Simulation summary

Q: What does r2SCAN+U+rVV10 give for MnMoTeO6 (space group P21212)?
A: The mean Mn spin magnetic moment including the spin polarization it induces is 5 μB.

Task: estimate the r2SCAN+SOC result for GdO₆PtSb (space group P312).
Answer: spin magnetization 0.69 T

Task: estimate the r2SCAN result for the Ce-Ni-In compound Ce₂Ni₂In (space group P4/mbm).
Answer: absolute value of the nuclear quadrupole coupling constant of indium 144 MHz and highest NQR transition frequency for In 23.9 MHz

Task: estimate the r2SCAN+rVV10 result for the lanthanum technetium bromide La₇TcBr₁₂ (space group R3̄).
Answer: number of 4p electrons per bromine atom in filled states 5.3 and DOS-weighted average of E − E_VBM over occupied Br 4p states -4.89 eV

Q: What does r2SCAN give for the La-Mg-In compound La₅MgIn₄ (space group P4/mmm)?
A: The ⟨V_Bader⟩(La) is 27.5 Å3, the ⟨V_Bader⟩(Mg) is 29.1 Å3 and the ⟨V_Bader⟩(In) is 36.4 Å3.

Task: estimate the r2SCAN result for the strontium silver arsenide SrAg₄As₂ (space group P4₂/mnm).
Answer: interband contribution to ε2 at 3 eV 12 and interband contribution to ε2 at 5 eV 5.9

Q: What does r2SCAN give for Ta4GaSiC2 (space group P-6m2)?
A: The bare intraband plasma frequency ħω_p is 4.26 eV, the minimum unscreened ħω_p over polarizations is 2.81 eV, the lowest plasmon energy ħω_pl is 21.56 eV, the negative of the ratio of the real to the imaginary part of the permittivity at 633 nm is 0.02, the solar absorptance at zero transmittance is 44 % and the daylight transmission at 10 nm thickness is 25 %.

Q: What does r2SCAN give for the lithium silver mercury chloride LiAgHgCl₄ (space group Imma)?
A: The hole effective mass along the c axis is 2.5 mₑ, the effective hole mass parallel to a is 3.1 mₑ and the hole effective mass along the b axis is 3.4 mₑ.

Q: What does r2SCAN shifted to the HSE06 gap give for LiSiF5 (space group C2/c)?
A: The energy at which direct absorption first reaches 1 per micrometre is 10.70 eV, the calculated excess of the optical onset over the energy gap is 0.70 eV, the energy at which direct absorption first reaches 10 per micrometre is 11.25 eV, the direct absorption coefficient at 589 nm is 0.00 per μm and the ideal solar cell efficiency for a 0.5 μm thick absorber with direct absorption only is 0.0 %.

Q: What does r2SCAN+rVV10 give for C₆H₆BrN₅ (space group P2₁)?
A: The average partial charge on carbon by Bader partitioning is 0.36 e, the average partial charge on hydrogen by Bader partitioning is 0.27 e, the average partial charge on nitrogen by Bader partitioning is -0.62 e and the average partial charge on bromine by Bader partitioning is -0.72 e.

Q: What does r2SCAN+U give for RhTiF6 (space group P-1)?
A: The formation energy per atom is -2.8 eV/atom.

Task: estimate the r2SCAN result for the cesium protactinium vanadium oxide CsPaV₂O₇ (space group P4/mmm).
Answer: energy above the convex hull 89 meV atom⁻¹, E_coh 6.21 eV/atom, mass per unit volume 6.30 g/cm³ and ΔEf with SOC -2.921 eV/atom

Q: What does r2SCAN give for the Y-Ir-Ga compound YIrGa (space group Pnma)?
A: The DOS(EF) is 0.67 per eV per atom.

Q: What does r2SCAN give for the calcium gallium silicide Ca₈Ga₂Si (space group C2/m)?
A: The single-crystal elastic constant C46 is 1.3 GPa.

Q: What does r2SCAN give for the Tm-Zn-Al compound TmZnAl (space group P6₃/mmc)?
A: The bare intraband plasma frequency ħω_p is 4.98 eV, the minimum unscreened ħω_p over polarizations is 4.81 eV, the lowest plasmon energy ħω_pl is 14.22 eV, the negative of the ratio of the real to the imaginary part of the permittivity at 633 nm is 0.44, the solar absorptance at zero transmittance is 43 % and the daylight transmission at 10 nm thickness is 43 %.

Q: What does r2SCAN give for La4Mg (space group I4/m)?
A: The DOS(EF) is 1.23 per eV per atom.

Task: estimate the r2SCAN+rVV10 result for the bismuth selenide Bi₅Se₈ (space group F4̄3m).
Answer: plasma energy ħω_p 0.91 eV, Fermi velocity vF (rms) 1.20 ×10⁵ m/s and ρλ 74.1 ×10⁻¹⁶ Ω m²

Task: estimate the r2SCAN result for the V-Co compound V₁₁Co (space group Immm).
Answer: volume scaling exponent of the magnetic moment 17.9 and hydrostatic bulk modulus 188 GPa

Task: estimate the r2SCAN+U+rVV10 result for the rubidium titanium tin chloride RbTiSnCl₆ (space group C2).
Answer: average partial charge on rubidium by Bader partitioning 0.89 e, average partial charge on titanium by Bader partitioning 1.93 e, average partial charge on tin by Bader partitioning 1.35 e and average partial charge on chlorine by Bader partitioning -0.69 e

Q: What does r2SCAN give for TaPt6Zn (space group P4/mmm)?
A: The average partial charge on tantalum by Bader partitioning is 1.89 e, the average partial charge on platinum by Bader partitioning is -0.44 e and the average partial charge on zinc by Bader partitioning is 0.75 e.

Task: estimate the r2SCAN result for AgNO₃ phase II.
Answer: energy separation between the two highest valence bands 0.10 eV

Q: What does r2SCAN give for the Mg-Ag-Ga compound MgAg₂Ga₂ (space group I4/mmm)?
A: The ⟨V_Bader⟩(Mg) is 7.6 Å3, the ⟨V_Bader⟩(Ag) is 25.9 Å3 and the ⟨V_Bader⟩(Ga) is 16.9 Å3.

Task: estimate the r2SCAN+rVV10 shifted to the HSE06 gap result for the barium uranium neptunium sulfide Ba₂UNpS₆ (space group P2₁/c).
Answer: refractive index at 589 nm nearly normal to the ab plane 1.50, refractive index n along [010] at λ = 589 nm 1.73 and RI at 589 nm (vibration direction 6° from a) 1.96

Task: estimate the r2SCAN result for the Mg-Ni compound MgNi (space group Fd3̄m).
Answer: formation energy per atom -0.1 eV/atom